DFT results

Tl₃Al₇S₁₂ in P2₁
functional: r²SCAN
elastic modulus c44: 17.1 GPa
elastic modulus c55: 11.7 GPa
elastic modulus c66: 17.5 GPa
elastic modulus c15: 0.7 GPa
elastic modulus c25: -0.8 GPa
elastic modulus c35: 3.1 GPa

Ag₅Co₂F₁₂ in C2/m
functional: r²SCAN+U
elastic modulus c11: 83.9 GPa
elastic modulus c12: 55.3 GPa
elastic modulus c13: 43.2 GPa
elastic modulus c22: 115 GPa
elastic modulus c23: 41.0 GPa
elastic modulus c33: 53.1 GPa